Calculated properties

- O vacancy with 2 added H atoms near the amorphous Al2O3/amorphous InGa3Zn2O8 interface, 0.7 Å deep in a-Al2O3, measured from interface 1: DFT (r2SCAN) (remark: one site in one model; includes a wider rearrangement of the stack; an unsure charge correction; a lower structure may be missing; the passivant doesn't stay bonded at the defect; a nearby site is lower; a lower state of another sort isn't counted; not checked against measurements) binding energy (positive if bound) relative to 2 separate atoms of interstitial H 4.1 Å into the amorphous Al2O3, Fermi level at the VBM of amorphous InGa3Zn2O8 0.24 eV, binding energy (positive if bound) relative to 2 separate atoms of interstitial H 4.1 Å into the amorphous Al2O3, Fermi level at mid-gap of amorphous InGa3Zn2O8 0.24 eV, Eb (positive = bound) vs. 2 isolated interstitial H atoms 4.1 Å into a-Al2O3, EF at the CBM of a-InGa3Zn2O8 0.24 eV